{"compound": "At6VZr", "space_group": "P-31m, trigonal", "method": "r2SCAN+rVV10", "zirconium 4d occupation number per atom": 2.8, "occupied Zr 4d band center relative to the valence band maximum [eV]": -2.70, "vanadium 3d occupation number per atom": 3.8, "occupied V 3d band center relative to the valence band maximum [eV]": -0.83, "astatine 6p occupation number per atom": 5.2, "occupied At 6p band center relative to the valence band maximum [eV]": -2.23}
{"compound": "Cd2Cs2F7Tl", "space_group": "I4/mmm, tetragonal", "method": "r2SCAN meta-GGA", "cadmium 4d occupation number per atom": 9.9, "occupied Cd 4d band center relative to the valence band maximum [eV]": -5.10, "fluorine 2p occupation number per atom": 5.8, "occupied F 2p band center relative to the valence band maximum [eV]": -1.72}
{"compound": "Rb2NaZn2H5C4O14", "space_group": "P21/c", "method": "r2SCAN+rVV10", "rubidium 4p occupation number per atom": 6.0, "occupied Rb 4p band center relative to the valence band maximum [eV]": -8.62, "zinc 3d occupation number per atom": 10, "occupied Zn 3d band center relative to the valence band maximum [eV]": -4.25, "hydrogen 1s occupation number per atom": 0.4, "occupied H 1s band center relative to the valence band maximum [eV]": -7.55}
{"compound": "Al5Sc4Ti", "space_group": "P4/mmm, tetragonal", "method": "r2SCAN meta-GGA", "scandium 3d occupation number per atom": 2.0, "Sc 3d-band center vs. E_F (occupied states) [eV]": -1.94, "titanium 3d occupation number per atom": 3.0, "Ti 3d-band center vs. E_F (occupied states) [eV]": -1.63, "aluminum 3p occupation number per atom": 2.4, "Al 3p-band center vs. E_F (occupied states) [eV]": -2.86}